Calculated properties

compound, symmetry, case, functional, lowest zone-center optical phonon frequency (negative if imaginary) [cm⁻¹]
Mg2EuAs2, P-3m1, (0001) plane strained biaxially by -0.5%, CHGNet 0.3.0 (machine-learned potential), 71.44
ZrNbAs, I4/mmm, -, optB88-vdW, 102.5
PdPt5Ag2, Immm, under uniaxial strain of -1.6% in the [001] direction, r2SCAN, 79.73
Na4BaP2, R-3m, -, PET-MAD-S 1.6 (machine-learned potential), 67.62